Relaxed structures from a DFT study of these cases:
- a regular Ge-Ge bond with added O near the interface of nitrided GeO2 on Ge(001)
- a regular Ge-Ge bond near the interface of nitrided GeO2 on Ge(001)

They can include metastable forms and reference structures, such as a clean host or a free molecule. Learned potentials proposed many of the starting structures, and made any amorphous part.

A periodic cell (Ge125H4N8O57), relaxed in r2SCAN:
194
Lattice="11.3532 0 0 0 11.3532 0 0.4159 -0.037 28.0251" pbc="T T T"
O 5.358 0.051 0.074
O 5.679 5.41 0.197
O 0.123 6.278 0.267
Ge 6.938 6.534 0.81
Ge 4.485 10.01 0.772
Ge 1.287 1.047 0.865
Ge 4.411 4.436 1.005
Ge 10.694 10.722 0.97
Ge 1.513 7.107 1.076
Ge 7.403 1.774 1.204
Ge 9.145 3.437 1.21
Ge 0.701 3.382 1.482
Ge 5.892 8.452 2.06
Ge 0.154 8.75 2.232
Ge 2.955 11.237 2.247
Ge 8.694 0.009 2.271
Ge 8.585 5.544 2.322
O 10.408 2.696 2.362
Ge 5.656 2.854 2.426
Ge 2.966 5.731 2.469
Ge 10.118 7.102 3.551
Ge 7.304 9.823 3.569
Ge 4.332 1.312 3.725
Ge 1.644 4.097 3.679
Ge 4.446 7.217 3.677
Ge 9.895 1.489 3.76
Ge 7.12 4.28 3.835
Ge 1.594 9.938 3.787
Ge 0.193 5.62 4.977
Ge 5.871 11.27 5.029
Ge 0.201 0.139 5.065
Ge 8.709 8.473 5.054
Ge 3.027 2.796 5.185
Ge 8.582 2.907 5.226
Ge 5.783 5.782 5.169
Ge 3.018 8.534 5.164
Ge 10.11 9.989 6.44
Ge 7.223 1.361 6.531
Ge 10.105 4.318 6.516
Ge 1.575 7.038 6.475
Ge 7.269 7.144 6.549
Ge 4.453 9.941 6.545
Ge 1.575 1.451 6.597
Ge 4.419 4.273 6.553
Ge 3.011 -0.003 7.944
Ge 8.687 -0.009 7.933
Ge 5.84 2.834 7.93
Ge 8.693 5.72 7.934
Ge 0.181 8.528 7.855
Ge 0.136 2.877 7.966
Ge 2.979 5.666 7.961
Ge 5.845 8.53 7.983
Ge 4.409 1.429 9.346
Ge 7.271 4.273 9.313
Ge 10.116 7.147 9.325
Ge 1.611 9.887 9.334
Ge 10.082 1.433 9.383
Ge 1.569 4.263 9.392
Ge 4.413 7.086 9.389
Ge 7.277 9.95 9.372
Ge 5.84 0.025 10.747
Ge 0.187 11.308 10.728
Ge 2.999 2.82 10.776
Ge 8.647 2.9 10.771
Ge 0.167 5.73 10.759
Ge 5.859 5.651 10.771
Ge 3.006 8.505 10.83
Ge 8.694 8.523 10.766
Ge 1.61 1.343 12.159
Ge 7.188 1.494 12.16
Ge 4.433 4.223 12.186
Ge 10.067 4.352 12.169
Ge 7.288 7.091 12.18
Ge 4.482 9.947 12.204
Ge 10.128 9.911 12.179
Ge 1.571 7.075 12.254
Ge 8.67 0.074 13.433
Ge 11.472 2.809 13.414
Ge 3.079 -0.009 13.644
Ge 3.035 5.609 13.604
Ge 5.905 8.502 13.614
Ge 5.766 2.817 13.704
Ge 8.693 5.772 13.691
Ge 11.472 8.47 13.687
Ge 10.042 1.472 14.858
Ge 1.522 4.106 14.857
Ge 7.357 10.043 14.908
Ge 7.279 4.25 15
Ge 4.468 7.059 15.001
Ge 1.641 9.896 14.988
Ge 4.381 1.381 15.247
Ge 9.991 7.216 15.3
Ge 11.56 0.099 16.145
Ge 0.335 5.696 16.246
Ge 8.722 2.87 16.35
Ge 2.757 8.141 16.343
Ge 6.024 5.796 16.409
Ge 2.523 2.559 16.503
Ge 9.051 9.279 16.512
Ge 5.972 11.28 16.493
O 1.691 6.765 16.559
O 7.244 7.019 16.91
N 1.216 1.343 17.178
H 9.653 3.71 17.214
N 10.456 10.329 17.184
O 4.948 10.162 17.433
Ge 7.236 1.59 17.782
O 11.533 4.77 17.787
N 2.961 3.631 17.998
O 5.397 5.259 17.979
O 5.701 2.47 18.06
O 3.169 8.228 18.055
N 8.072 9.4 18.113
Ge 7.326 7.782 18.506
Ge 4.695 3.783 18.601
Ge 4.546 9.027 18.71
Ge 1.548 0.663 18.825
Ge 11.108 9.635 18.778
O 1.386 10.264 18.798
Ge 1.558 4.463 18.851
O 11.219 7.892 18.861
O 3.215 0.967 19.237
O 5.734 7.85 19.178
N 8.195 1.131 19.332
O 8.385 6.867 19.509
Ge 8.434 10.623 19.495
O 1.897 6.008 19.589
O 8.539 4.03 19.808
O 0.404 0.978 20.102
O 10.04 10.191 20.064
Ge 0.495 6.889 20.163
O 4.151 9.722 20.249
O 1.006 3.6 20.259
O 4.806 3.8 20.352
Ge 3.91 0.036 20.554
Ge 8.448 2.457 20.637
Ge 8.872 5.591 20.562
O 7.216 10.093 20.616
O 5.401 0.882 20.825
O 10.585 5.846 20.811
Ge 11.63 2.336 21.18
Ge 5.385 2.534 21.422
O 1.143 7.872 21.441
O 9.927 2.409 21.599
O 7.097 2.69 21.779
O 2.848 0.114 21.921
O 8.012 5.665 22.092
Ge 7.3 9.968 22.352
O 8.22 8.48 22.569
O 1.207 2.245 22.676
O 4.192 2.569 22.729
H 5.916 10.009 22.947
Ge 2.782 1.52 22.962
O 5.733 7.285 22.997
O 8.347 11.26 22.971
Ge 7.467 7.002 23.076
Ge 1.506 7.425 23.083
O 1.606 5.649 23.278
O 3.072 8.084 23.52
O 11.533 8.236 23.909
Ge 4.483 7.292 24.211
O 2.99 0.821 24.538
O 4.166 5.605 24.58
Ge 8.582 -0.006 24.707
Ge 2.49 5.121 24.732
O 7.8 6.792 24.756
O 9.385 1.488 25.157
O 2.562 3.444 25.234
Ge 11.073 9.345 25.178
O 9.394 9.859 25.183
O 0.488 10.927 25.173
H 7.153 4.02 25.45
O 6.923 11.261 25.354
N 8.128 4.133 25.704
O 4.925 8.129 25.692
O 10.377 5.768 25.785
Ge 2.084 11.311 25.765
Ge 8.63 5.838 25.937
O 1.797 6.246 25.87
O 5.041 1.975 26.042
O 2.635 9.693 26.101
Ge 8.879 2.644 26.401
Ge 3.43 2.537 26.519
Ge 11.627 6.642 26.612
O 11.314 8.374 26.623
Ge 6.271 0.881 26.663
Ge 3.881 8.793 26.955
N 2.352 1.152 27.107
N 7.649 1.758 27.397
O 8.325 6.79 27.387
O 10.157 3.142 27.531
H 10.566 10.414 27.6
O 3.691 3.677 27.842
O 3.123 7.486 27.856

A periodic cell (Ge125H4N8O57), relaxed in r2SCAN:
194
Lattice="11.3532 0 0 0 11.3532 0 0.4159 -0.037 28.0251" pbc="T T T"
O 5.476 0.047 0.126
O 5.636 5.468 0.171
O 0.036 6.325 0.172
Ge 6.881 6.604 0.779
Ge 4.51 10.04 0.77
Ge 1.262 0.887 0.881
Ge 9.344 3.771 0.862
Ge 4.457 4.396 0.988
Ge 1.47 7.053 0.996
Ge 10.697 10.592 0.959
Ge 7.714 1.924 1.125
O 11.007 3.816 1.409
Ge 5.88 8.484 2.069
Ge 8.537 5.621 2.247
Ge 8.836 0.093 2.293
Ge 5.827 2.838 2.341
Ge 0.196 8.681 2.258
Ge 2.994 11.231 2.276
Ge 0.451 2.614 2.424
Ge 2.942 5.663 2.38
Ge 10.104 7.081 3.54
Ge 7.363 9.874 3.536
Ge 4.442 7.149 3.649
Ge 4.431 1.341 3.67
Ge 10.16 1.433 3.835
Ge 1.711 4.155 3.815
Ge 7.218 4.262 3.799
Ge 1.628 9.897 3.809
Ge 0.169 5.635 5.03
Ge 8.723 8.472 5.044
Ge 5.913 11.269 5.017
Ge 5.829 5.727 5.138
Ge 3.107 2.756 5.203
Ge 8.695 2.857 5.172
Ge 3.062 8.486 5.163
Ge 0.215 11.337 5.196
Ge 7.289 1.358 6.5
Ge 10.125 4.28 6.544
Ge 1.606 7.022 6.499
Ge 7.287 7.122 6.526
Ge 4.494 9.921 6.529
Ge 10.131 9.881 6.527
Ge 1.624 1.394 6.603
Ge 4.477 4.246 6.568
Ge 5.895 2.798 7.932
Ge 8.707 5.699 7.935
Ge 0.209 8.459 7.92
Ge 8.713 11.319 7.938
Ge 0.186 2.843 7.968
Ge 3.016 5.634 7.966
Ge 5.877 8.508 7.975
Ge 3.059 11.314 7.958
Ge 7.296 4.253 9.323
Ge 1.643 9.862 9.35
Ge 4.457 1.397 9.352
Ge 10.114 1.406 9.383
Ge 1.607 4.23 9.4
Ge 4.443 7.068 9.389
Ge 10.137 7.088 9.362
Ge 7.303 9.926 9.376
Ge 0.213 11.285 10.737
Ge 5.872 -0.007 10.763
Ge 3.037 2.789 10.78
Ge 8.678 2.877 10.774
Ge 5.881 5.631 10.778
Ge 0.195 5.679 10.782
Ge 3.035 8.479 10.841
Ge 8.719 8.498 10.774
Ge 1.637 1.32 12.166
Ge 7.216 1.473 12.165
Ge 4.457 4.202 12.193
Ge 10.091 4.317 12.188
Ge 7.309 7.072 12.188
Ge 4.505 9.922 12.218
Ge 10.15 9.89 12.186
Ge 1.595 7.049 12.261
Ge 8.691 0.054 13.444
Ge 11.495 2.777 13.429
Ge 3.056 5.584 13.614
Ge 5.923 8.477 13.626
Ge 5.79 2.798 13.71
Ge 8.715 5.751 13.697
Ge 11.495 8.449 13.69
Ge 3.099 11.321 13.655
Ge 10.061 1.45 14.874
Ge 1.54 4.084 14.867
Ge 7.367 10.025 14.916
Ge 7.297 4.236 15.007
Ge 4.481 7.039 15.012
Ge 1.656 9.877 14.998
Ge 4.398 1.365 15.255
Ge 10.011 7.2 15.302
Ge 11.576 0.079 16.161
Ge 0.354 5.681 16.247
Ge 8.739 2.858 16.357
Ge 6.037 5.779 16.418
Ge 2.77 8.125 16.355
Ge 2.535 2.538 16.518
Ge 9.066 9.261 16.51
Ge 5.988 11.27 16.508
O 1.717 6.738 16.575
O 7.249 7.009 16.916
N 1.229 1.322 17.2
H 9.668 3.699 17.224
N 10.463 10.315 17.193
O 4.947 10.186 17.469
Ge 7.245 1.591 17.79
O 11.538 4.755 17.785
N 2.968 3.619 18.009
O 5.412 5.243 17.99
O 5.702 2.452 18.081
O 3.171 8.236 18.067
N 8.076 9.392 18.102
Ge 7.322 7.782 18.507
Ge 4.7 3.773 18.614
Ge 4.544 9.037 18.731
Ge 11.1 9.619 18.791
O 1.377 10.25 18.828
Ge 1.539 0.649 18.856
Ge 1.56 4.45 18.853
O 11.206 7.874 18.85
O 5.73 7.849 19.179
O 3.195 0.97 19.298
N 8.204 1.136 19.34
O 8.377 6.869 19.517
Ge 8.426 10.623 19.482
O 1.887 5.994 19.595
O 8.528 4.036 19.834
O 0.394 0.959 20.134
O 10.021 10.172 20.071
Ge 0.481 6.876 20.157
O 0.988 3.585 20.25
O 4.135 9.717 20.276
O 4.799 3.796 20.365
O 7.153 10.103 20.547
Ge 3.899 0.029 20.602
Ge 8.854 5.601 20.582
Ge 8.444 2.457 20.654
O 10.57 5.849 20.83
O 5.393 0.879 20.861
Ge 11.624 2.332 21.194
Ge 5.381 2.536 21.441
O 1.136 7.889 21.407
O 9.923 2.411 21.617
O 7.092 2.699 21.793
O 2.871 0.106 21.997
O 7.979 5.703 22.107
Ge 7.201 10.003 22.286
O 8.142 8.53 22.505
O 1.211 2.259 22.685
O 4.197 2.584 22.757
O 5.65 7.33 22.939
H 5.817 10.032 22.88
O 8.228 11.309 22.897
Ge 2.783 1.542 22.998
Ge 7.388 7.063 23.036
Ge 1.471 7.471 23.062
O 1.596 5.694 23.255
O 3.017 8.154 23.529
O 11.492 8.325 23.834
Ge 4.437 7.361 24.195
Ge 8.503 0.069 24.625
O 2.964 0.898 24.605
O 4.133 5.678 24.596
Ge 2.462 5.172 24.727
O 7.667 6.94 24.736
O 9.276 1.605 24.97
H 7.021 4.185 25.123
Ge 11.023 9.421 25.11
O 9.352 9.955 25.1
O 0.45 10.999 25.149
O 2.557 3.499 25.244
O 6.882 -0.022 25.352
N 7.96 4.254 25.493
O 10.266 5.935 25.617
O 4.88 8.227 25.66
Ge 2.02 0.029 25.799
Ge 8.524 5.925 25.849
O 1.724 6.306 25.826
O 5.002 1.968 26.142
Ge 8.75 2.788 26.177
O 2.577 9.778 26.18
Ge 11.531 6.705 26.521
O 11.266 8.444 26.548
Ge 3.39 2.585 26.551
Ge 6.299 0.926 26.717
Ge 3.854 8.848 26.957
N 2.237 1.25 27.145
O 10.045 3.511 27.126
N 7.717 1.842 27.341
O 8.291 6.804 27.358
H 10.536 10.32 27.602
O 3.672 3.734 27.845
O 3.11 7.515 27.835

A periodic cell (Ge125H4N8O57, charge +1, net moment 1 μB), relaxed in r2SCAN:
194
Lattice="11.3532 0 0 0 11.3532 0 0.4159 -0.037 28.0251" pbc="T T T"
O 5.513 0.061 0.09
O 5.578 5.536 0.131
O 0.061 5.899 0.092
Ge 10.587 4.148 0.494
Ge 4.489 10.105 0.745
Ge 1.244 0.93 0.823
Ge 6.807 6.684 0.762
Ge 4.441 4.416 0.942
Ge 10.665 10.627 0.892
O 9.003 4.684 0.984
Ge 1.489 6.998 1.034
Ge 7.694 1.922 1.197
Ge 5.833 8.556 2.062
Ge 0.353 2.769 2.2
Ge 0.096 8.663 2.17
Ge 2.951 11.277 2.246
Ge 8.828 0.091 2.287
Ge 5.766 2.843 2.303
Ge 8.377 5.701 2.341
Ge 2.981 5.661 2.41
Ge 7.327 9.904 3.55
Ge 10.037 7.121 3.557
Ge 4.365 1.371 3.66
Ge 10.137 1.535 3.727
Ge 1.61 4.197 3.746
Ge 4.434 7.206 3.657
Ge 1.581 9.884 3.724
Ge 7.133 4.231 3.815
Ge 0.118 5.677 5.024
Ge 5.867 11.308 5.005
Ge 0.189 0.039 5.095
Ge 5.783 5.748 5.14
Ge 3.011 8.518 5.141
Ge 8.668 8.507 5.065
Ge 3.005 2.778 5.158
Ge 8.664 2.87 5.151
Ge 7.253 1.379 6.488
Ge 4.392 4.273 6.532
Ge 10.08 4.301 6.529
Ge 1.568 7.056 6.488
Ge 7.247 7.134 6.534
Ge 4.45 9.948 6.511
Ge 10.099 9.95 6.481
Ge 1.572 1.398 6.579
Ge 8.676 -0.008 7.928
Ge 5.84 2.831 7.896
Ge 0.14 2.854 7.948
Ge 8.671 5.715 7.934
Ge 0.168 8.51 7.887
Ge 3.023 11.339 7.944
Ge 2.967 5.661 7.959
Ge 5.831 8.53 7.963
Ge 4.425 1.422 9.335
Ge 7.248 4.27 9.309
Ge 10.107 7.122 9.339
Ge 1.607 9.887 9.338
Ge 10.073 1.428 9.378
Ge 1.564 4.244 9.384
Ge 4.403 7.089 9.382
Ge 7.269 9.942 9.362
Ge 5.842 0.015 10.748
Ge 0.18 11.308 10.73
Ge 3.005 2.81 10.766
Ge 8.635 2.896 10.765
Ge 0.161 5.705 10.764
Ge 5.845 5.652 10.771
Ge 2.998 8.501 10.833
Ge 8.686 8.516 10.763
Ge 1.611 1.34 12.158
Ge 7.186 1.486 12.162
Ge 4.425 4.218 12.187
Ge 10.059 4.339 12.174
Ge 7.282 7.087 12.18
Ge 4.478 9.941 12.206
Ge 10.122 9.905 12.179
Ge 1.564 7.064 12.254
Ge 8.668 0.068 13.44
Ge 11.469 2.8 13.419
Ge 3.076 -0.012 13.646
Ge 3.026 5.599 13.609
Ge 5.9 8.495 13.617
Ge 5.762 2.812 13.704
Ge 8.689 5.767 13.693
Ge 11.468 8.463 13.688
Ge 10.045 1.462 14.866
Ge 1.513 4.099 14.868
Ge 7.351 10.036 14.913
Ge 7.278 4.243 15.002
Ge 4.463 7.05 15.002
Ge 1.639 9.89 14.989
Ge 4.378 1.378 15.254
Ge 9.989 7.21 15.305
Ge 11.564 0.094 16.156
Ge 0.333 5.691 16.261
Ge 2.756 8.136 16.347
Ge 8.724 2.867 16.352
Ge 6.022 5.79 16.412
Ge 2.522 2.557 16.519
Ge 9.05 9.275 16.515
Ge 5.971 11.278 16.503
O 1.692 6.758 16.564
O 7.234 7.023 16.906
N 1.221 1.335 17.196
H 9.659 3.713 17.21
N 10.458 10.321 17.187
O 4.941 10.175 17.455
Ge 7.242 1.586 17.79
O 11.538 4.775 17.808
N 2.965 3.632 18.014
O 5.407 5.252 17.986
O 5.702 2.459 18.067
O 3.172 8.222 18.057
N 8.071 9.395 18.117
Ge 7.32 7.778 18.505
Ge 4.704 3.777 18.611
Ge 4.542 9.027 18.72
Ge 1.553 0.653 18.844
Ge 11.109 9.628 18.78
O 1.388 10.254 18.805
Ge 1.564 4.467 18.871
O 11.21 7.883 18.863
O 5.733 7.852 19.188
O 3.212 0.968 19.278
N 8.202 1.122 19.339
O 8.38 6.855 19.502
Ge 8.438 10.614 19.5
O 1.885 6.011 19.627
O 8.54 4.017 19.815
O 0.424 0.959 20.138
O 10.045 10.183 20.068
Ge 0.468 6.884 20.172
O 1.014 3.595 20.275
O 4.14 9.713 20.263
O 4.827 3.794 20.362
Ge 3.918 0.027 20.58
Ge 8.467 2.444 20.645
Ge 8.855 5.583 20.562
O 7.233 10.075 20.634
O 5.413 0.872 20.84
O 10.564 5.845 20.835
Ge 11.648 2.328 21.199
Ge 5.411 2.527 21.427
O 1.079 7.892 21.463
O 9.944 2.407 21.613
O 7.12 2.67 21.793
O 2.891 0.101 21.979
O 7.969 5.664 22.083
Ge 7.337 9.969 22.367
O 8.232 8.467 22.611
O 1.236 2.243 22.697
O 4.226 2.577 22.747
O 5.689 7.36 22.943
Ge 2.818 1.532 22.981
H 5.968 10.055 22.993
O 8.424 11.239 22.964
Ge 7.413 7.004 23.05
Ge 1.503 7.421 23.074
O 1.644 5.643 23.241
O 3.041 8.113 23.544
O 11.55 8.14 24.027
Ge 4.48 7.34 24.195
O 3.041 0.858 24.586
O 4.197 5.647 24.578
Ge 8.656 0.029 24.69
Ge 2.543 5.104 24.675
O 7.612 6.76 24.753
O 9.467 1.54 25.052
O 2.636 3.436 25.194
Ge 11.095 9.335 25.222
O 9.428 9.876 25.228
O 0.5 10.922 25.164
O 7.01 0.004 25.369
H 7.115 3.953 25.72
O 10.251 5.817 25.676
O 4.894 8.173 25.691
Ge 2.08 0 25.768
N 8.11 4.147 25.769
O 1.78 6.174 25.841
Ge 8.505 5.885 25.941
O 5.141 2.036 26.186
O 2.592 9.735 26.161
Ge 9.061 2.71 26.316
Ge 11.576 6.598 26.442
Ge 3.475 2.556 26.518
Ge 6.437 0.958 26.723
O 11.333 8.316 26.678
Ge 3.858 8.82 26.962
N 2.315 1.222 27.111
O 10.61 3.169 27.062
N 7.911 1.783 27.4
O 8.246 6.893 27.362
H 10.487 10.388 27.533
O 3.647 3.743 27.811
O 3.034 7.501 27.822

A periodic cell (Ge125H4N8O57, charge +2), relaxed in r2SCAN:
194
Lattice="11.3532 0 0 0 11.3532 0 0.4159 -0.037 28.0251" pbc="T T T"
O 5.604 5.512 0.107
O 0.008 5.898 0.1
O 5.744 0.151 0.195
Ge 10.611 4.155 0.508
Ge 6.849 6.64 0.742
Ge 1.239 0.934 0.819
Ge 4.572 10.141 0.803
Ge 4.447 4.419 0.919
Ge 10.669 10.617 0.87
Ge 1.538 7.039 1.016
Ge 7.148 1.333 1.114
O 9.003 4.502 1.092
Ge 5.883 8.521 2.065
Ge 0.379 2.781 2.195
Ge 0.099 8.657 2.151
Ge 2.966 11.306 2.243
Ge 8.835 0.039 2.299
Ge 5.721 2.852 2.347
Ge 8.391 5.654 2.342
Ge 2.991 5.662 2.393
Ge 10.043 7.106 3.54
Ge 4.435 7.203 3.65
Ge 7.329 9.882 3.585
Ge 4.338 1.381 3.71
Ge 10.106 1.584 3.685
Ge 1.621 4.206 3.747
Ge 1.587 9.883 3.7
Ge 7.148 4.215 3.826
Ge 0.162 0.044 5.044
Ge 0.122 5.677 5.02
Ge 5.858 11.305 5.022
Ge 5.767 5.729 5.131
Ge 3.006 8.517 5.134
Ge 8.682 8.484 5.071
Ge 2.985 2.791 5.189
Ge 8.658 2.864 5.174
Ge 7.247 1.371 6.502
Ge 4.388 4.272 6.548
Ge 10.085 4.306 6.531
Ge 1.567 7.056 6.487
Ge 7.24 7.116 6.523
Ge 4.439 9.941 6.515
Ge 10.102 9.952 6.469
Ge 1.537 1.392 6.565
Ge 5.837 2.828 7.905
Ge 8.667 5.713 7.935
Ge 0.169 8.514 7.882
Ge 3.002 11.338 7.933
Ge 8.677 11.337 7.928
Ge 0.13 2.85 7.953
Ge 2.962 5.665 7.966
Ge 5.826 8.519 7.957
Ge 4.409 1.419 9.329
Ge 7.246 4.269 9.313
Ge 10.103 7.125 9.334
Ge 1.602 9.886 9.34
Ge 10.066 1.426 9.383
Ge 1.56 4.242 9.384
Ge 4.4 7.088 9.386
Ge 7.265 9.934 9.356
Ge 5.833 0.009 10.737
Ge 0.175 11.307 10.732
Ge 2.999 2.809 10.766
Ge 8.631 2.896 10.768
Ge 5.842 5.651 10.773
Ge 11.509 5.705 10.759
Ge 2.996 8.502 10.834
Ge 8.682 8.514 10.761
Ge 1.607 1.34 12.158
Ge 7.178 1.483 12.155
Ge 4.42 4.218 12.187
Ge 10.056 4.34 12.173
Ge 7.28 7.086 12.181
Ge 4.476 9.941 12.206
Ge 10.115 9.904 12.178
Ge 1.56 7.063 12.251
Ge 8.661 0.068 13.437
Ge 11.465 2.801 13.417
Ge 3.074 -0.011 13.645
Ge 3.022 5.601 13.61
Ge 5.898 8.495 13.616
Ge 5.758 2.811 13.7
Ge 8.686 5.766 13.693
Ge 11.464 8.462 13.685
Ge 10.04 1.463 14.862
Ge 1.508 4.101 14.866
Ge 7.347 10.037 14.912
Ge 7.274 4.243 14.998
Ge 4.462 7.051 15.001
Ge 1.636 9.89 14.984
Ge 4.376 1.379 15.252
Ge 9.985 7.211 15.305
Ge 11.563 0.096 16.151
Ge 8.721 2.869 16.349
Ge 0.329 5.693 16.261
Ge 2.753 8.137 16.343
Ge 6.022 5.79 16.411
Ge 2.52 2.561 16.514
Ge 9.05 9.278 16.512
Ge 5.967 11.278 16.503
O 1.694 6.755 16.553
O 7.241 7.016 16.907
N 1.224 1.334 17.188
H 9.657 3.716 17.202
N 10.459 10.323 17.183
O 4.931 10.185 17.457
Ge 7.238 1.589 17.786
O 11.534 4.782 17.81
N 2.961 3.633 18.011
O 5.406 5.251 17.983
O 5.696 2.455 18.068
O 3.167 8.223 18.052
N 8.067 9.399 18.11
Ge 7.319 7.781 18.501
Ge 4.699 3.777 18.607
Ge 4.537 9.027 18.716
Ge 1.551 0.658 18.839
Ge 11.113 9.632 18.776
O 1.39 10.259 18.805
Ge 1.563 4.471 18.869
O 11.215 7.887 18.86
O 5.731 7.855 19.18
O 3.203 0.979 19.294
N 8.197 1.125 19.336
O 8.379 6.876 19.517
Ge 8.441 10.619 19.491
O 1.889 6.014 19.626
O 8.541 4.027 19.814
O 0.408 0.972 20.12
O 10.046 10.185 20.063
Ge 0.473 6.89 20.167
O 1.013 3.607 20.28
O 4.135 9.708 20.262
O 4.818 3.793 20.359
Ge 3.913 0.021 20.581
Ge 8.463 2.45 20.638
Ge 8.86 5.591 20.559
O 7.245 10.072 20.634
O 5.409 0.865 20.844
O 10.567 5.86 20.843
Ge 11.638 2.335 21.187
Ge 5.406 2.524 21.418
O 1.094 7.902 21.457
O 9.937 2.411 21.612
O 7.115 2.671 21.788
O 2.897 0.089 21.992
O 7.973 5.673 22.084
Ge 7.346 9.977 22.363
O 8.24 8.481 22.645
O 1.225 2.239 22.686
O 4.226 2.574 22.747
O 5.691 7.385 22.937
Ge 2.809 1.539 22.962
Ge 7.413 7.011 23.044
H 5.98 10.083 22.992
O 8.445 11.244 22.967
Ge 1.517 7.445 23.067
O 1.66 5.675 23.281
O 3.04 8.149 23.573
O 11.552 8.132 24.031
Ge 4.495 7.386 24.199
O 3.006 0.897 24.59
O 4.216 5.704 24.632
Ge 8.68 0.005 24.686
Ge 2.563 5.156 24.709
O 7.586 6.731 24.75
O 9.462 1.502 25.137
O 2.634 3.474 25.183
Ge 11.092 9.316 25.224
O 9.422 9.853 25.248
O 0.49 10.904 25.155
O 7.005 11.313 25.347
O 10.273 5.811 25.622
H 7.145 3.942 25.69
O 4.936 8.259 25.673
Ge 2.056 0.016 25.759
N 8.139 4.124 25.762
Ge 8.528 5.865 25.903
O 1.809 6.189 25.919
O 5.068 1.951 26.161
O 2.6 9.776 26.218
Ge 9.076 2.709 26.373
Ge 11.567 6.589 26.442
Ge 3.421 2.561 26.495
Ge 6.441 0.995 26.613
O 11.33 8.308 26.686
Ge 3.928 8.907 26.956
N 2.266 1.244 27.101
O 10.629 3.159 27.087
N 7.846 1.829 27.415
O 8.315 6.835 27.361
H 10.474 10.408 27.515
O 3.668 3.733 27.785
O 3.168 7.602 27.903
